Simulation summary

Within MACE-MPA-0 (machine-learned potential), TiTaCd2 in P4/mmm is found to have a bulk modulus B of 122 GPa.